Computed values

formula	symmetry	theory	remark	maximum zone-center phonon frequency (no LO-TO splitting) [cm⁻¹]
LaCuGe$_{2}$	R$\bar{3}$m	HSE06	without LO-TO splitting	197